First-principles data

PET-OMat-S (machine-learned potential) gives a (110)-oriented GaFe surface (Pm3̄m, cubic) (8.1 Å film) a surface energy of 0.9 J/m².
GGA-PBEsol gives a (100)-oriented ordered Mg₀.₅Zn₀.₅O surface (Pmn2₁, orthorhombic) (6.5 Å film) a surface energy of 1.2 J/m².
r²SCAN predicts that a (110)-oriented rutile germanium(IV) oxide surface (15.7 Å film) has a surface energy of 1.2 J/m².
PET-OMAD-S (machine-learned potential) predicts that a (101̄0)-oriented AlTiC₂ surface (R3̄m, rhombohedral) (3.6 Å film) has a surface energy of 1.7 J/m².
GGA-PBEsol gives a (110)-oriented CsCl-type cobalt monoaluminide surface (6.0 Å film) a surface energy of 2.5 J/m².
GGA-PBEsol gives the (11-20) surface of GaAl4As3Sb2 (R3m) (6.2 Å film) a surface energy of 0.7 J/m².
GGA-PBEsol gives a (0001)-oriented ilmenite-type magnesium metastannate surface (18.8 Å film) a surface energy of 1.0 J/m².
r²SCAN predicts that a (110)-oriented rock-salt lead monotelluride surface (11.5 Å film) (remark: doubtful: it includes the strain energy of another functional's geometry) has a surface energy of 0.4 J/m².